Computed values

DFT-PBEsol gives a (100) film of Hf5In2 (about 13 Å thick ({211} on the underlying cubic axes), with Sc for the outermost Hf) a computed band gap of 0.00 eV.